First-principles data

Within PBE, rhombohedral GaScIn₂O₆ [R3] is found to have an energy of mixing from InScO3 and InGaO3 in the R3c structure of 3.119 meV/atom. Within PBE, a (100) slab of monoclinic InSc₅N₆ [C2/m] (6.8 Å film) is found to have a mean distance to the nearest neighbour of 2.229 Å, a distance between the film's outermost nuclei of 4.637 Å and a shortest distance between two atoms of 2.204 Å. A neutral Sn vacancy (site 1 of 2) in Sn3N4 [P31c] (28-atom cell, N-rich) was studied in r2SCAN (remark: doubtful: it includes the strain energy of another functional's geometry), where its formation energy equals 8.7 eV. A (110) film of Na2Se (about 10 Å thick) was studied in HSE06@PBE, where its computed smallest direct gap equals 2.904 eV. The (010) surface of CdZnSb3I [Cc] (15.0 Å film) was studied in PBE, where its ionization energy equals 4.6 eV. Within rev-vdW-DF2, the (11-20) surface of η-Hf3N2 [R-3m] (8.0 Å film) is found to have a density of states within about 0.2 eV of the Fermi level of 0.601 states/eV per atom. Within r2SCAN, a two-dimensional crystal of 1T-TaSe₂ [P-3m1] (2 layers) is found to have a density of states within about 0.2 eV of the Fermi level of 0.507 states/eV per atom. hexagonal MoSeTe [P6₃mc] was studied in rev-vdW-DF2, where its volume equals 23 Å³ per atom. A (100) slab of tetragonal Ni₂CaSi₂ [I4/mmm] (6.0 Å film) was studied in LDA, where its density of states within about 0.2 eV of the Fermi level equals 0.563 states/eV per atom. NaLiCO3 [C2/m] was studied in PBE, where its electron effective mass equals 0.70 electron masses. Within PBEsol, the (001) surface of MnWO4 [P2/c] (7.5 Å film) is found to have a mean distance to the nearest neighbour of 1.861 Å, a distance between the film's outermost nuclei of 6.812 Å and a shortest distance between two atoms of 1.778 Å. Within r2SCAN, a (100) slab of orthorhombic CoMnF₄ [Cmmm] (10.1 Å film) (remark: not the ground state; doubtful: the run may have ended in a false, metastable or unconverged electronic or spin state) is found to have a largest spin moment on one atom of 4.236 μB. When GaP (F-43m) is measured, the electron affinity is 3.7 eV. A (10-10) slab of wurtzite GaP [P6₃mc] (6.7 Å film) was studied in PBE, where its electron affinity equals 3.8 eV. Within PBE, CoNiGe2 [Pmc21] is found to have a volume of 13 Å³ per atom. Within rSCAN, rhombohedral ordered In₀.₅Ga₀.₅S₀.₅Se₀.₅ [R3m] is found to have a computed band gap of 0.9 eV. trigonal TiHf₂Se₄Te₂ [P3m1] was studied in PBE+D3(BJ) (remark: doubtful), where its density of states within about 0.4 eV of the Fermi level equals 0.270 states/eV per atom.